Simulation summary

crystal  symmetry  functional  theoretical energy band gap [eV]
Zn2Cd2Se3Te  Pm  HISS  1.5